perovskite SrTiO3 with 1 Y for Ti and 1 Ta for Ti in 8 formula units, lowest arrangement found, stress-free, space group P1, pseudocubic axes a ≤ b ≤ c
functional: r2SCAN+rVV10
remark: not checked against measurements; omits the quantum motion that keeps real SrTiO3 non-polar; includes local shifts around the defects
mean Ti polar displacement ⟨ua⟩: 0.069 Å
average polar displacement of Ti along b: 0.073 Å
average Ti polar off-centering along c: 0.138 Å

coherent, periodic (111) multilayer of perovskite-phase SrTiO3 and CaHfO3, 1 and 1 cation planes in turn, stress-free, space group Pc, pseudocubic axes a ≤ b ≤ c
functional: DFT (LDA)
remark: not checked against measurements; omits the quantum motion that keeps real SrTiO3 non-polar
mean Ti polar displacement ⟨ua⟩: 0.001 Å
average polar displacement of Ti along b: 0.007 Å
average Ti polar off-centering along c: 0.007 Å

perovskite compound SrTiO3, (001) film at -0.5% biaxial strain, space group I4cm, pseudocubic axes a ≤ b
functional: r2SCAN+rVV10
remark: not checked against measurements; functionals disagree on whether it's polar; omits the quantum motion that keeps real SrTiO3 non-polar
mean Ti polar displacement ⟨ua⟩: 0.000 Å
average polar displacement of Ti along b: 0.000 Å
average Ti polar off-centering along c: 0.054 Å

perovskite-phase BaTiO3 with 1 magnesium and 2 tantalum co-substituted for titanium in every 8 formula units, lowest arrangement found, stress-free, space group Cm, pseudocubic axes a ≤ b ≤ c
functional: r2SCAN+rVV10
remark: not checked against measurements; includes local shifts around the defects
mean Ti polar displacement ⟨ua⟩: 0.060 Å
average polar displacement of Ti along b: 0.102 Å
average Ti polar off-centering along c: 0.102 Å

perovskite PbTiO3, (001) film at +2% biaxial strain, space group Amm2, pseudocubic axes a ≤ b
functional: DFT-PBEsol
remark: not checked against measurements
mean Ti polar displacement ⟨ua⟩: 0.225 Å
average polar displacement of Ti along b: 0.225 Å
average Ti polar off-centering along c: 0.000 Å

perovskite SrTiO3 with 1 Ti for Sr and 1 Sr vacancy in 8 formula units, lowest arrangement found, stress-free, space group P1, pseudocubic axes a ≤ b ≤ c
functional: r2SCAN+rVV10
remark: not checked against measurements; functionals give different space groups; omits the quantum motion that keeps real SrTiO3 non-polar; includes local shifts around the defects
mean Ti polar displacement ⟨ua⟩: 0.011 Å
average polar displacement of Ti along b: 0.070 Å
average Ti polar off-centering along c: 0.300 Å

rutile TiO2, (100) film strained 25% of the way to the lattice of SnO2, space group Pnn2, the ideal rutile cell's axes
functional: r2SCAN+rVV10
remark: not checked against measurements; functionals disagree on how polar it is; undoped rutile TiO2 comes out much too soft
mean Ti polar displacement ⟨ua⟩: 0.000 Å
average polar displacement of Ti along b: 0.000 Å
average Ti polar off-centering along c: 0.070 Å

perovskite CaTiO3, (001) film clamped to the lattice of SrRuO3, space group Pmn21, pseudocubic axes a ≤ b
functional: r2SCAN+rVV10
remark: not checked against measurements
mean Ti polar displacement ⟨ua⟩: 0.114 Å
average polar displacement of Ti along b: 0.114 Å
average Ti polar off-centering along c: 0.000 Å

Al/Nb co-substituted Sr3Ti2O7 (Ruddlesden-Popper phase, 1 Al and 1 Nb replacing Ti in 2 f.u.), lowest arrangement found, stress-free, space group Amm2, the ideal Ruddlesden-Popper cell's axes a ≤ b
functional: r2SCAN+rVV10
remark: not checked against measurements; includes local shifts around the defects
mean Ti polar displacement ⟨ua⟩: 0.000 Å
average polar displacement of Ti along b: 0.000 Å
average Ti polar off-centering along c: 0.040 Å
point-charge polarization with formal ionic charges: 1.0 μC cm⁻²

coherent, periodic (111) multilayer of perovskite-phase SrTiO3 and CaHfO3, 3 and 1 cation planes in turn, stress-free, space group R3, pseudocubic axes a ≤ b ≤ c
functional: DFT-PBEsol
remark: not checked against measurements; omits the quantum motion that keeps real SrTiO3 non-polar
mean Ti polar displacement ⟨ua⟩: 0.066 Å
average polar displacement of Ti along b: 0.066 Å
average Ti polar off-centering along c: 0.067 Å

rutile-structured TiO2 with Ti-site co-substitution of 1 Al and 1 Ta per 8-f.u. supercell, lowest arrangement found, (110) film clamped to the lattice of MoO2, space group Cm, the ideal rutile cell's axes a ≤ b
functional: DFT-PBEsol
remark: not checked against measurements; for one orientation of the dopants; undoped rutile TiO2 comes out much too soft; includes local shifts around the defects
mean Ti polar displacement ⟨ua⟩: 0.002 Å
average polar displacement of Ti along b: 0.002 Å
average Ti polar off-centering along c: 0.023 Å

Sc-doped, O-deficient anatase TiO2 (2 Sc_Ti + 1 V_O in 16 f.u.), lowest arrangement found, stress-free, space group Pm, the ideal anatase cell's axes a ≤ b
functional: r2SCAN+rVV10
remark: not checked against measurements; includes local shifts around the defects
mean Ti polar displacement ⟨ua⟩: 0.000 Å
average polar displacement of Ti along b: 0.004 Å
average Ti polar off-centering along c: 0.002 Å
point-charge polarization with formal ionic charges: 0.5 μC cm⁻²

perovskite SrTiO3 with 1 In for Ti and 1 Ta for Ti in 8 formula units, lowest arrangement found, stress-free, space group Cm, pseudocubic axes a ≤ b ≤ c
functional: DFT (LDA)
remark: not checked against measurements; functionals give different space groups; omits the quantum motion that keeps real SrTiO3 non-polar; includes local shifts around the defects
mean Ti polar displacement ⟨ua⟩: 0.078 Å
average polar displacement of Ti along b: 0.004 Å
average Ti polar off-centering along c: 0.004 Å

perovskite-phase SrTiO3 with 1 aluminum and 1 niobium co-substituted for titanium in every 8 formula units, lowest arrangement found, stress-free, space group Pm, pseudocubic axes a ≤ b ≤ c
functional: DFT (LDA)
remark: not checked against measurements; omits the quantum motion that keeps real SrTiO3 non-polar; includes local shifts around the defects
mean Ti polar displacement ⟨ua⟩: 0.018 Å
average polar displacement of Ti along b: 0.019 Å
average Ti polar off-centering along c: 0.000 Å

rutile TiO2 with 2 Al_Ti and 1 V_O per 16-f.u. cell, lowest arrangement found, (101) film strained 50% of the way to the lattice of SnO2, space group P1, the ideal rutile cell's axes
functional: DFT-PBEsol
remark: not checked against measurements; the rutile cell can't hold a distortion that may lower it; for one orientation of the dopants; undoped rutile TiO2 comes out much too soft; includes local shifts around the defects
mean Ti polar displacement ⟨ua⟩: 0.011 Å
average polar displacement of Ti along b: 0.022 Å
average Ti polar off-centering along c: 0.060 Å

rutile TiO2 with 1 Ti replaced by C in a supercell of 8 formula units, stress-free, space group Cm, the ideal rutile cell's axes a ≤ b
functional: DFT (LDA)
remark: not checked against measurements; undoped rutile TiO2 comes out much too soft; includes local shifts around the defects
mean Ti polar displacement ⟨ua⟩: 0.025 Å
average polar displacement of Ti along b: 0.028 Å
average Ti polar off-centering along c: 0.000 Å

Er-doped, O-deficient anatase TiO2 (2 Er_Ti + 1 V_O in 16 f.u.), lowest arrangement found, stress-free, space group Pm, the ideal anatase cell's axes a ≤ b
functional: DFT (LDA)
remark: not checked against measurements; the anatase cell is probably only metastable; functionals disagree on whether it's polar; includes local shifts around the defects
mean Ti polar displacement ⟨ua⟩: 0.000 Å
average polar displacement of Ti along b: 0.014 Å
average Ti polar off-centering along c: 0.006 Å

perovskite-phase SrTiO3 with Ca occupying 4 of the Sr sites in 8 formula units, one quasi-random cell, (110) film at -2% biaxial strain, space group Pm, pseudocubic axes a ≤ b
functional: r2SCAN+rVV10
remark: not checked against measurements; the perovskite cell's tilts and polarity may come from its cation order; for one orientation of the dopants; omits the quantum motion that keeps real SrTiO3 non-polar; includes local shifts around the defects
mean Ti polar displacement ⟨ua⟩: 0.025 Å
average polar displacement of Ti along b: 0.130 Å
average Ti polar off-centering along c: 0.000 Å

SrTiO3-based perovskite alloy with 1 La on the Sr sublattice and 1 Al on the Ti sublattice per 4 formula units, lowest arrangement found, (110) film at 0% biaxial strain, space group P1, pseudocubic axes a ≤ b
functional: DFT-PBEsol
remark: not checked against measurements; for one orientation of the dopants; omits the quantum motion that keeps real SrTiO3 non-polar; includes local shifts around the defects
mean Ti polar displacement ⟨ua⟩: 0.003 Å
average polar displacement of Ti along b: 0.025 Å
average Ti polar off-centering along c: 0.006 Å

perovskite-phase CaTiO3 with Zr occupying 4 of the Ti sites in 8 formula units, one quasi-random cell, stress-free, space group P1, pseudocubic axes a ≤ b ≤ c
functional: r2SCAN+rVV10
remark: not checked against measurements; includes local shifts around the defects
mean Ti polar displacement ⟨ua⟩: 0.065 Å
average polar displacement of Ti along b: 0.046 Å
average Ti polar off-centering along c: 0.063 Å

perovskite SrTiO3 with 1 Nb for Ti and 1 N for O in 8 formula units, lowest arrangement found, stress-free, space group P1, pseudocubic axes a ≤ b ≤ c
functional: r2SCAN+rVV10
remark: not checked against measurements; omits the quantum motion that keeps real SrTiO3 non-polar; includes local shifts around the defects
mean Ti polar displacement ⟨ua⟩: 0.038 Å
average polar displacement of Ti along b: 0.026 Å
average Ti polar off-centering along c: 0.094 Å

SrTiO3-based perovskite alloy with 1 In on the Ti sublattice and 1 F on the O sublattice per 8 formula units, lowest arrangement found, stress-free, space group P1, pseudocubic axes a ≤ b ≤ c
functional: DFT (LDA)
remark: not checked against measurements; omits the quantum motion that keeps real SrTiO3 non-polar; includes local shifts around the defects
mean Ti polar displacement ⟨ua⟩: 0.045 Å
average polar displacement of Ti along b: 0.032 Å
average Ti polar off-centering along c: 0.041 Å

perovskite-phase SrTiO3 with Sn occupying 2 of the Ti sites in 8 formula units, one quasi-random cell, stress-free, space group Cc, pseudocubic axes a ≤ b ≤ c
functional: DFT-PBEsol
remark: not checked against measurements; omits the quantum motion that keeps real SrTiO3 non-polar; includes local shifts around the defects
mean Ti polar displacement ⟨ua⟩: 0.096 Å
average polar displacement of Ti along b: 0.019 Å
average Ti polar off-centering along c: 0.019 Å

anatase TiO2 with 5 Sn for Ti in 8 formula units, one quasi-random cell, stress-free, space group P2, the ideal anatase cell's axes a ≤ b
functional: DFT-PBEsol
remark: not checked against measurements; includes local shifts around the defects
mean Ti polar displacement ⟨ua⟩: 0.003 Å
average polar displacement of Ti along b: 0.003 Å
average Ti polar off-centering along c: 0.000 Å
point-charge polarization with formal ionic charges: 0.1 μC cm⁻²